{"formula": "copper peroxide", "sg": "Cmcm, #63", "xc": "vdW-DF", "DOS near EF (about ±0.2 eV) [states/eV per atom]": 1.023}
{"formula": "RuAs", "sg": "P63/mmc", "xc": "DFT (PBEsol)", "DOS near EF (about ±0.2 eV) [states/eV per atom]": 0.698, "mean Fermi speed [10⁵ m/s]": 4.480, "total energy with respect to the Pnma structure [meV per atom]": 153.3}
{"formula": "ZrSnS2Se2", "case": "sheet, biaxially strained in plane by -1.2%", "xc": "WC", "DOS near EF (about ±0.2 eV) [states/eV per atom]": 0.157}
{"formula": "intermetallic InSn", "sg": "Pm-3m, #221", "xc": "PW91", "DOS near EF (about ±0.2 eV) [states/eV per atom]": 0.524, "mean Fermi speed [10⁵ m/s]": 12.89, "C11 [GPa]": 34.48, "C12 [GPa]": 44.90, "C44 [GPa]": 11.02}
{"formula": "intermetallic NdAuPb", "sg": "P6_3mc, #186", "xc": "r2SCAN+D3(BJ)", "DOS near EF (about ±0.2 eV) [states/eV per atom]": 1.615, "DOS spin polarization near EF [%]": 79.49, "maximum local spin moment [μB]": 3.039}
{"formula": "niobium phosphide", "sg": "P6_3/mmc, #194", "xc": "DFT (PBEsol)", "DOS near EF (about ±0.2 eV) [states/eV per atom]": 0.414, "G_VRH [GPa]": 115.5, "Young's modulus (Voigt–Reuss–Hill average) [GPa]": 290.2, "C11 [GPa]": 261.5, "C12 [GPa]": 134.3, "C13 [GPa]": 161.2}
{"formula": "intermetallic Ti2CuAl3", "sg": "Cm, #8", "case": "(010) plane strained biaxially by -0.75%", "xc": "DFT (PBE)", "DOS near EF (about ±0.2 eV) [states/eV per atom]": 0.742}
{"formula": "ZrWC2", "sg": "P-6m2", "case": "-2% biaxial strain in the (0001) plane", "xc": "DFT (PBEsol)", "DOS near EF (about ±0.2 eV) [states/eV per atom]": 0.625, "mean Fermi speed [10⁵ m/s]": 3.323, "strain energy Es [meV per atom]": 18.27, "mean biaxial stress (tension positive) [GPa]": -13.12}
{"formula": "intermetallic MnCoNi2", "sg": "F-43m, #216", "xc": "DFT (PBE)", "DOS near EF (about ±0.2 eV) [states/eV per atom]": 1.542, "mean Fermi speed [10⁵ m/s]": 1.410, "DOS spin polarization near EF [%]": -46.19, "maximum local spin moment [μB]": 2.982}
{"formula": "rock-salt HgO", "sg": "Fm-3m", "xc": "revPBE+D3(BJ)", "remark": "doubtful", "DOS near EF (about ±0.2 eV) [states/eV per atom]": 0.246}
{"formula": "HfZr2Nb2C2N3", "sg": "Imm2", "xc": "DFT (PBE)", "DOS near EF (about ±0.2 eV) [states/eV per atom]": 0.312}
{"formula": "Nb4AlN5", "sg": "C2/m", "case": "-3% biaxial strain in the (100) plane, other dimensions held", "xc": "AM05", "DOS near EF (about ±0.2 eV) [states/eV per atom]": 0.328}
{"formula": "WB4", "sg": "Immm", "case": "-0.75% biaxial strain in the (001) plane", "xc": "DFT (PBE)", "DOS near EF (about ±0.2 eV) [states/eV per atom]": 0.086}
{"formula": "SrN2", "sg": "I4/mmm", "xc": "DFT (PBEsol)", "DOS near EF (about ±0.2 eV) [states/eV per atom]": 0.486, "mean Fermi speed [10⁵ m/s]": 5.338}
{"formula": "CsCl-type AuLi", "xc": "BLYP", "DOS near EF (about ±0.2 eV) [states/eV per atom]": 0.219, "G_VRH [GPa]": 12.49, "Young's modulus (Voigt–Reuss–Hill average) [GPa]": 34.30, "C11 [GPa]": 49.66, "C12 [GPa]": 42.72, "C44 [GPa]": 27.18}
{"formula": "NbTi2Al6", "sg": "C222", "case": "on the lattice of NbW2Al6", "xc": "DFT (r2SCAN)", "DOS near EF (about ±0.2 eV) [states/eV per atom]": 0.987}